1. PrSiP3 (Pna21, No. 33): r2SCAN average Pr Bader charge 1.76 e, average Si Bader charge 2.16 e, average P Bader charge -1.31 e
2. Sr2YNbO6 (P21/c): r2SCAN elastic modulus c11 240 GPa, elastic modulus c12 114 GPa, elastic modulus c13 92.3 GPa, elastic modulus c22 243 GPa, elastic modulus c23 83.5 GPa, elastic modulus c33 264 GPa
3. Cs2CuVCl6 (P-3m1): r²SCAN+U+rVV10 net magnetization 0.2 Bohr magnetons per atom
4. Ca2Cu4GeP3 (P-4m2, No. 115): r2SCAN ħω_p 3.49 eV, rms Fermi velocity ⟨v_F²⟩^(1/2) 4.88 ×10⁵ m/s, λ × ρ0 21.3 ×10⁻¹⁶ Ω m², lowest plasma frequency ωp 1.86 eV, largest principal value of ωp 4.07 eV, figure of merit ρλ along the optimal transport axis 16.2 ×10⁻¹⁶ Ω m²
5. CaScIn4O8 (R3m): r2SCAN (ρλ)_max (worst transport axis) 46.4 ×10⁻¹⁶ Ω m²
6. Sc2PdGa (Pmma, No. 51): r2SCAN real permittivity ε′ at 633 nm 0.57, imaginary relative permittivity (2nk) at 633 nm 17
7. Ca2LaZn3 (P4/mmm): r2SCAN bulk modulus 39.2 GPa
8. Y2SnS4 (Fd-3m, No. 227): r²SCAN+rVV10 Vzz at the Y nucleus -3.05 ×10²¹ V/m², Y quadrupolar asymmetry parameter ηQ 0.00, Vzz at the Sn nucleus 0.00 ×10²¹ V/m², Vzz at the S nucleus 4.15 ×10²¹ V/m², S quadrupolar asymmetry parameter ηQ 0.00, S quadrupolar coupling constant CQ (absolute value) 6.96 MHz